DFT results

## Ta5SbAs3 (Cm), +2% biaxial strain parallel to (001)
DFT (PBEsol) results
d_max from As to its first coordination shell: 2.877 angstrom
ε_⊥ (normal to the (001) plane): -1.363 %